Calculated properties

We ran r2SCAN-L on Sr2HfSnO6 (space group C2/m, monoclinic) (remark: doubtful) and found that its directional harmonic mean hole mass ⟨1/mh*⟩⁻¹ is 2.106 m_e.

When AuAgC4N4 (space group P2/c, monoclinic) is calculated with GGA-PBEsol, the directional harmonic mean hole mass ⟨1/mh*⟩⁻¹ is 5.447 m_e.

When ordered Si0.5Ge1.5N2O (space group P1, triclinic) is calculated with r2SCAN+rVV10 (remark: doubtful), the directional harmonic mean hole mass ⟨1/mh*⟩⁻¹ is 5.902 m_e.

We ran AK13 on SrFeSb2O6 (space group R3, rhombohedral) (remark: doubtful) and found that its directional harmonic mean hole mass ⟨1/mh*⟩⁻¹ is 3.762 m_e.

When Na2MgH4 (space group I4/mmm, tetragonal) is calculated with PBEsol+SOC (remark: doubtful), the directional harmonic mean hole mass ⟨1/mh*⟩⁻¹ is 0.966 m_e.

When YInOS2 (space group P4/nmm, tetragonal) is calculated with GGA-PBEsol, the directional harmonic mean hole mass ⟨1/mh*⟩⁻¹ is 0.671 m_e.

We ran GGA-PBEsol on ordered Ba2.5Sr0.5Ti2O7 (space group Amm2, orthorhombic) (at 4.5 GPa) (remark: doubtful) and found that its directional harmonic mean hole mass ⟨1/mh*⟩⁻¹ is 1.217 m_e.

When Rb3SbO4 (space group Imm2, orthorhombic) (on the lattice of Cs3SbO4) is calculated with HSE (remark: doubtful), the directional harmonic mean hole mass ⟨1/mh*⟩⁻¹ is 4.603 m_e.

When ScSiGeTaO8 (space group I-4m2, tetragonal) (+2.4% biaxial strain in the (001) plane) is calculated with GGA-PBEsol, the directional harmonic mean hole mass ⟨1/mh*⟩⁻¹ is 2.443 m_e, the ΔE vs. the undeformed cell is 13.09 meV/atom and the mean in-plane stress σ∥ (positive = tensile) is 8.028 GPa.

When RaCaScSbO6 (space group F-43m) is calculated with HSE (remark: doubtful), the directional harmonic mean hole mass ⟨1/mh*⟩⁻¹ is 1.217 m_e.

We ran HSE on orthorhombic tridymite (SiO2) (space group C2221) (+1% uniaxial strain along [100]) (remark: doubtful) and found that its directional harmonic mean hole mass ⟨1/mh*⟩⁻¹ is 2.234 m_e.

We ran DFT-LDA on Zn6SSe2Te3 (space group Amm2, orthorhombic) and found that its directional harmonic mean hole mass ⟨1/mh*⟩⁻¹ is 0.174 m_e.

When SrGeF6 (space group R-3, rhombohedral) is calculated with DFT-LDA (remark: doubtful: it relaxed to a cell whose proportions differ from the given one's by over 8%), the directional harmonic mean hole mass ⟨1/mh*⟩⁻¹ is 3.958 m_e, the shear modulus (VRH average) is 12.08 GPa, the polycrystalline Young's modulus (Hill) is 33.60 GPa, the C11 is 80.61 GPa and the C12 is 44.31 GPa.

When K2PdZn2Cl8 (space group C2/m, monoclinic) is calculated with HSE (remark: doubtful), the directional harmonic mean hole mass ⟨1/mh*⟩⁻¹ is 2.550 m_e.

We ran SCAN on Na2PtC6N6 (space group P-31m, trigonal) (remark: doubtful) and found that its directional harmonic mean hole mass ⟨1/mh*⟩⁻¹ is 3.244 m_e.

When Ba2ZnB2O6 (space group R-3m) is calculated with TPSS, the directional harmonic mean hole mass ⟨1/mh*⟩⁻¹ is 1.320 m_e.

When delafossite LaCuO2 (space group R-3m) is calculated with MGGAC (remark: doubtful), the directional harmonic mean hole mass ⟨1/mh*⟩⁻¹ is 3.906 m_e.

When Pb2LaTaO6 (space group R-3, rhombohedral) is calculated with r²SCAN (remark: doubtful), the directional harmonic mean hole mass ⟨1/mh*⟩⁻¹ is 0.897 m_e.

When perovskite RbCaH3 (+1.6% biaxial strain in the (001) plane) is calculated with HSE03 (remark: doubtful), the directional harmonic mean hole mass ⟨1/mh*⟩⁻¹ is 1.904 m_e.

When SnS2 (space group Fd-3m, cubic) (at 1 GPa) is calculated with r²SCAN, the directional harmonic mean hole mass ⟨1/mh*⟩⁻¹ is 0.825 m_e.

When C7H6BrN3O4S2 (space group P1, triclinic) is calculated with rVV10 (remark: doubtful: the cell isn't fully relaxed), the directional harmonic mean hole mass ⟨1/mh*⟩⁻¹ is 4.248 m_e, the shear modulus (VRH average) is 9.81 GPa, the polycrystalline Young's modulus (Hill) is 25.40 GPa and the Voigt-Reuss-Hill Poisson ratio ν_VRH is 0.295.

When Ag3LaGa2O6 (space group C2/m, monoclinic) (-2% uniaxial strain along [100]) is calculated with r²SCAN (remark: doubtful), the directional harmonic mean hole mass ⟨1/mh*⟩⁻¹ is 1.347 m_e.

We ran GGA-PBEsol on Zn2AlNSe2 (space group Cmc21, orthorhombic) and found that its directional harmonic mean hole mass ⟨1/mh*⟩⁻¹ is 0.399 m_e, its shear modulus (VRH average) is 41.96 GPa, its polycrystalline Young's modulus (Hill) is 109.6 GPa, its Voigt-Reuss-Hill Poisson ratio ν_VRH is 0.306 and its longitudinal sound speed in the polycrystalline material is 5.388 km/s.

We ran GGA-PBEsol on GaTaO4 (space group Immm, orthorhombic) and found that its directional harmonic mean hole mass ⟨1/mh*⟩⁻¹ is 2.162 m_e, its shear modulus (VRH average) is 92.06 GPa, its polycrystalline Young's modulus (Hill) is 241.5 GPa, its highest Γ-point phonon frequency of the simulation cell is 863.9 cm^-1, its energy relative to the ordered Cmmm structure is 33.50 meV/atom and its Voigt-Reuss-Hill Poisson ratio ν_VRH is 0.312.